DFT results

HfTi3Pd2 (P4mm), (110) surface, 8.8 Å film
functional: r²SCAN+rVV10
surface energy: 2.30 J/m²

MnFe2Ni (P-6m2), (11-20) surface, 4.9 Å film
functional: r2SCAN
remark: doubtful
surface energy: 1.85 J/m²